r2SCAN on HSE06 geometries run on HfO2 (Pca21), Ti on Hf's site next to interstitial H, charge 0, spin 1/2, about C1 symmetry, nucleus: Hf with 7 O at 2.05 to 2.30 Å, 3.37 Å from the atom with the most spin (remark: the electron may be partly the host's own) finished: net spin on the atom (in its Voronoi cell) = 0.003 electrons